Formula	Symmetry	Case	Theory	Remark	Result
Sc3Rh2PdGa3	P-62m	(10-10) surface, 12.4 Å film	r²SCAN	doubtful	density of states within about 0.2 eV of the Fermi level 0.693 states/eV per atom
orthorhombic Hf<sub>2</sub>TaMoSi<sub>2</sub>	Pmn2<sub>1</sub>, No. 31	(100) facet, 5.3 Å slab	PBEsol	-	density of states within about 0.2 eV of the Fermi level 0.882 states/eV per atom
tetragonal La<sub>2</sub>ScAg	P4mm, No. 99	(110) facet, 15.1 Å slab	PBEsol	-	density of states within about 0.2 eV of the Fermi level 1.315 states/eV per atom
ScTiIrNi	F-43m	(110) surface, 10.9 Å film	rev-vdW-DF2	-	density of states within about 0.2 eV of the Fermi level 0.833 states/eV per atom
hexagonal BaAgBi	P-6m2, No. 187	-	vdW-DF2	-	density of states within about 0.2 eV of the Fermi level 0.118 states/eV per atom
Ir2NiO6	P42/mnm	(100) surface, 4.4 Å film	r²SCAN	-	density of states within about 0.2 eV of the Fermi level 0.362 states/eV per atom; spin polarisation near the Fermi level 19.04 %; largest spin moment on one atom 1.503 μB
tetragonal CaGa<sub>3</sub>Al	I4mm, No. 107	(100) facet, 13.0 Å slab	r2SCAN+SOC	-	density of states within about 0.2 eV of the Fermi level 0.281 states/eV per atom
tetragonal Ca<sub>3</sub>Pd<sub>2</sub>Au	P4/mmm, No. 123	(110) facet, 9.9 Å slab	r²SCAN	doubtful	density of states within about 0.2 eV of the Fermi level 0.309 states/eV per atom
tetragonal TiNbSb	P4/nmm, No. 129	-	vdW-DF3-opt2	-	density of states within about 0.2 eV of the Fermi level 0.607 states/eV per atom
tetragonal Pt<sub>4</sub>AgZn<sub>5</sub>	P4/mmm, No. 123	-	LDA	-	density of states within about 0.2 eV of the Fermi level 0.232 states/eV per atom
rhombohedral Sc<sub>4</sub>HfAl<sub>2</sub>	R-3m, No. 166	(0001) facet, 14.5 Å slab	r2SCAN+SOC	-	density of states within about 0.2 eV of the Fermi level 1.157 states/eV per atom
Ti2WCu	P4/mmm	-	WC	-	density of states within about 0.2 eV of the Fermi level 0.973 states/eV per atom; mean Fermi velocity 3.306 10⁵ m/s
hexagonal CoNiAs	P-62m, No. 189	(10-10) facet, 15.6 Å slab	r²SCAN	-	density of states within about 0.2 eV of the Fermi level 0.771 states/eV per atom
Ta2Pd4Au3	C2/m	(100) surface, 8.4 Å film	HSE06	-	density of states within about 0.2 eV of the Fermi level 0.287 states/eV per atom
tetragonal SnZn<sub>2</sub>Sb<sub>2</sub>	I4cm, No. 108	(100) facet, 4.2 Å slab	PBEsol	doubtful	density of states within about 0.2 eV of the Fermi level 0.387 states/eV per atom
orthorhombic HfCoSi	Pnma, No. 62	(001) facet, 3.5 Å slab	HISS	-	density of states within about 0.2 eV of the Fermi level 0.500 states/eV per atom
tetragonal SrPt<sub>4</sub>Ga<sub>2</sub>	P4<sub>2</sub>/mnm, No. 136	(001) facet, 10.0 Å slab	r²SCAN	doubtful	density of states within about 0.2 eV of the Fermi level 0.344 states/eV per atom
orthorhombic Nb<sub>5</sub>Mo	Cmmm, No. 65	(010) facet, 20.5 Å slab	SG4	-	density of states within about 0.2 eV of the Fermi level 1.151 states/eV per atom
orthorhombic IrGaGe<sub>2</sub>	Cmcm, No. 63	(110) facet, 3.6 Å slab	HSEsol	doubtful	density of states within about 0.2 eV of the Fermi level 0.249 states/eV per atom
rhombohedral TiZrTaSe<sub>6</sub>	R3, No. 146	2D sheet, N = 2 layers	LDA	-	density of states within about 0.2 eV of the Fermi level 0.459 states/eV per atom
monoclinic Ti<sub>6</sub>C<sub>3</sub>O<sub>2</sub>	C2/m, No. 12	(110) facet, 13.0 Å slab	PBEsol	-	density of states within about 0.2 eV of the Fermi level 0.467 states/eV per atom
tetragonal Ti<sub>2</sub>Pt<sub>2</sub>Pd	P4/mbm, No. 127	(100) facet, 10.9 Å slab	HSE06	-	density of states within about 0.2 eV of the Fermi level 0.537 states/eV per atom
monoclinic PtPd<sub>5</sub>	C2/m, No. 12	-	PBEsol	-	density of states within about 0.2 eV of the Fermi level 2.084 states/eV per atom
cubic La<sub>2</sub>NiGa<sub>6</sub>	Fm-3m, No. 225	(110) facet, 6.2 Å slab	PBEsol	-	density of states within about 0.2 eV of the Fermi level 0.714 states/eV per atom